DFT results

When double perovskite Cs$_{2}$CuBiCl$_{6}$ (Fm$\bar{3}$m) is calculated with DFT (PBEsol), the Θ$_{D}$ (elastic) is 174.9 K, the elastic modulus C$_{11}$ is 51.33 GPa, the elastic modulus C$_{12}$ is 24.80 GPa, the elastic modulus C$_{13}$ is 30.12 GPa, the elastic modulus C$_{33}$ is 46.30 GPa and the elastic modulus C$_{44}$ is 13.25 GPa. We ran r2SCAN meta-GGA on Y$_{4}$Ru$_{4}$Ga (C2/m) (lattice parameters set to Y$_{4}$Co$_{4}$Ga values) and found that its Θ$_{D}$ (elastic) is 258.5 K. When EuNiGa$_{6}$ (P4/mmm) is calculated with HSE06 hybrid DFT, the Θ$_{D}$ (elastic) is 300.2 K. We ran DFT (PBEsol) on Li2Ga2Se3Te (C2) (on the lattice of Li2Ga2S3Te) and found that its Θ$_{D}$ (elastic) is 202.2 K. We ran PET-OMat-S (machine-learned potential) on TaFeNi$_{2}$ (I4/mmm) and found that its Θ$_{D}$ (elastic) is 391.8 K. When ordered Ru$_{2}$Si$_{0.5}$Ge$_{0.5}$ (Pmn2$_{1}$) is calculated with r2SCAN meta-GGA, the Θ$_{D}$ (elastic) is 443.3 K. We ran DFT (PBEsol) on Ir$_{2}$NiSn (P4/mmm) and found that its Θ$_{D}$ (elastic) is 354.3 K. When Ga2Al3AsSb4 (Cm) is calculated with PET-OMat-S (machine-learned potential), the Θ$_{D}$ (elastic) is 277.1 K. When ordered In$_{0.25}$Al$_{0.75}$N (R3m) is calculated with r2SCAN meta-GGA, the Θ$_{D}$ (elastic) is 692.2 K. When Li7Sn (P-1) is calculated with DFT (PBEsol), the Θ$_{D}$ (elastic) is 287.8 K. We ran r2SCAN meta-GGA on K$_{2}$NaBi (P6$_{3}$/mmc) and found that its Θ$_{D}$ (elastic) is 165.4 K. We ran PET-MAD-S 1.6 (machine-learned potential) on Ba$_{2}$Rh$_{2}$Zn (Immm) and found that its Θ$_{D}$ (elastic) is 182.0 K. We ran HSE06 hybrid DFT on BaAgZn$_{2}$ (R$\bar{3}$m) and found that its Θ$_{D}$ (elastic) is 167.0 K. We ran HSE06 hybrid DFT on NbRh$_{2}$Co (P4/mmm) and found that its Θ$_{D}$ (elastic) is 531.1 K. We ran DFT (PBEsol) on ZrTa$_{2}$Ti$_{3}$Sn$_{3}$ (Amm2) and found that its Θ$_{D}$ (elastic) is 271.3 K. We ran r2SCAN+D3(BJ) on Sr$_{3}$Bi$_{2}$O$_{4}$Te$_{2}$ (R$\bar{3}$m) and found that its Θ$_{D}$ (elastic) is 207.3 K.